r²SCAN+rVV10 gives Cs2Sn2Se3 in P-1 an electron effective mass m_n* (density of states) of 1.0 m₀, an effective conduction band density of states (300 K) of 2.6e+19 per cm³, a splitting between the lowest and second-lowest conduction bands of 0.48 eV, a m_h of 0.89 m₀, a hole density-of-states effective mass of 2.0 m₀ and a valence band effective density of states N_v at 300 K of 6.9e+19 per cm³.
r2SCAN meta-GGA gives Tl3Al7S12 in P21 an electron effective mass m_n* (density of states) of 2.9 m₀, an effective conduction band density of states (300 K) of 1.2e+20 per cm³, a splitting between the lowest and second-lowest conduction bands of 0.01 eV, a m_h of 1.5 m₀, a hole density-of-states effective mass of 2.0 m₀ and a valence band effective density of states N_v at 300 K of 6.8e+19 per cm³.
r²SCAN+U predicts that spinel manganese dioxide has an electron effective mass m_n* (density of states) of 1.1 m₀, an effective conduction band density of states (300 K) of 3e+19 per cm³, a CB1–CB2 separation within the CBM spin channel of 0.00 eV, an energy separation to the opposite-spin conduction band minimum of 0.11 eV, a m_h of 5.9 m₀ and a hole density-of-states effective mass of 18 m₀.
r²SCAN+U predicts that FeAs2O4 in P42/mbc has an electron effective mass m_n* (density of states) of 1.0 m₀, an effective conduction band density of states (300 K) of 2.6e+19 per cm³, a CB1–CB2 separation within the CBM spin channel of 0.16 eV, a m_h of 44 m₀, a hole density-of-states effective mass of 23 m₀ and a valence band effective density of states N_v at 300 K of 2.7e+21 per cm³.
r²SCAN+U gives NpCrMn2O8 in Cmm2, no. 35 an electron effective mass m_n* (density of states) of 17 m₀, an effective conduction band density of states (300 K) of 1.7e+21 per cm³, a CB1–CB2 separation within the CBM spin channel of 0.10 eV, a m_h of 4.0 m₀, a hole density-of-states effective mass of 7.7 m₀ and a valence band effective density of states N_v at 300 K of 5.4e+20 per cm³.
r2SCAN meta-GGA gives KAmO2(CO3) in P63/mmc an electron effective mass m_n* (density of states) of 19 m₀, an effective conduction band density of states (300 K) of 2.1e+21 per cm³, a CB1–CB2 separation within the CBM spin channel of 0.01 eV, a m_h of 1.8 m₀, a hole density-of-states effective mass of 3.0 m₀ and a valence band effective density of states N_v at 300 K of 1.3e+20 per cm³.
r²SCAN+rVV10 predicts that BiLaTe in Pnma, no. 62 has an electron effective mass m_n* (density of states) of 0.45 m₀, an effective conduction band density of states (300 K) of 7.7e+18 per cm³, a splitting between the lowest and second-lowest conduction bands of 0.57 eV, a m_h of 0.41 m₀, a hole density-of-states effective mass of 0.67 m₀ and a valence band effective density of states N_v at 300 K of 1.4e+19 per cm³.
r2SCAN meta-GGA predicts that VTiS3 in R-3, no. 148 has an electron effective mass m_n* (density of states) of 3.5 m₀, an effective conduction band density of states (300 K) of 1.6e+20 per cm³, a CB1–CB2 separation within the CBM spin channel of 0.02 eV, a m_h of 0.93 m₀, a hole density-of-states effective mass of 3.3 m₀ and a valence band effective density of states N_v at 300 K of 1.5e+20 per cm³.
r²SCAN+rVV10 predicts that PrH2Br in R-3m, no. 166 has an electron effective mass m_n* (density of states) of 3.0 m₀, an effective conduction band density of states (300 K) of 1.3e+20 per cm³, a splitting between the lowest and second-lowest conduction bands of 0.23 eV, a m_h of 0.29 m₀, a hole density-of-states effective mass of 0.75 m₀ and a valence band effective density of states N_v at 300 K of 1.6e+19 per cm³.
r²SCAN+rVV10 predicts that BaTe3S6 in Cmc21, no. 36 has an electron effective mass m_n* (density of states) of 1.1 m₀, an effective conduction band density of states (300 K) of 2.8e+19 per cm³, a splitting between the lowest and second-lowest conduction bands of 0.13 eV, a m_h of 0.55 m₀, a hole density-of-states effective mass of 1.1 m₀ and a valence band effective density of states N_v at 300 K of 2.8e+19 per cm³.
r2SCAN meta-GGA predicts that AlBiTeO6 in P312, no. 149 has an electron effective mass m_n* (density of states) of 0.77 m₀, an effective conduction band density of states (300 K) of 1.7e+19 per cm³, a splitting between the lowest and second-lowest conduction bands of 1.43 eV, a m_h of 0.68 m₀, a hole density-of-states effective mass of 1.1 m₀ and a valence band effective density of states N_v at 300 K of 2.8e+19 per cm³.
r²SCAN+rVV10 predicts that Na4ZnAs2 in R-3m has an electron effective mass m_n* (density of states) of 0.20 m₀, an effective conduction band density of states (300 K) of 2.2e+18 per cm³, a splitting between the lowest and second-lowest conduction bands of 2.24 eV, a m_h of 1.3 m₀, a hole density-of-states effective mass of 3.0 m₀ and a valence band effective density of states N_v at 300 K of 1.3e+20 per cm³.
r2SCAN meta-GGA gives Cd2BiHoO6 in R3, no. 146 an electron effective mass m_n* (density of states) of 0.28 m₀, an effective conduction band density of states (300 K) of 3.7e+18 per cm³, a splitting between the lowest and second-lowest conduction bands of 3.21 eV, a m_h of 4.4 m₀, a hole density-of-states effective mass of 7.3 m₀ and a valence band effective density of states N_v at 300 K of 5e+20 per cm³.
r2SCAN meta-GGA predicts that Sr2ZnMoO6 in Fm-3m has an electron effective mass m_n* (density of states) of 4.3 m₀, an effective conduction band density of states (300 K) of 2.2e+20 per cm³, a splitting between the lowest and second-lowest conduction bands of 0.49 eV, a m_h of 0.83 m₀, a hole density-of-states effective mass of 9.0 m₀ and a valence band effective density of states N_v at 300 K of 6.7e+20 per cm³.
r²SCAN+rVV10 gives SnPbCl4 in P21/c, no. 14 an electron effective mass m_n* (density of states) of 2.4 m₀, an effective conduction band density of states (300 K) of 9.1e+19 per cm³, a splitting between the lowest and second-lowest conduction bands of 0.00 eV, a m_h of 0.67 m₀, a hole density-of-states effective mass of 0.66 m₀ and a valence band effective density of states N_v at 300 K of 1.3e+19 per cm³.
r²SCAN+U predicts that WCs2OF5 in I4mm, no. 107 has an electron effective mass m_n* (density of states) of 6.5 m₀, an effective conduction band density of states (300 K) of 4.1e+20 per cm³, a CB1–CB2 separation within the CBM spin channel of 0.00 eV, an energy separation to the opposite-spin conduction band minimum of 0.52 eV, a m_h of 38 m₀ and a hole density-of-states effective mass of 16 m₀.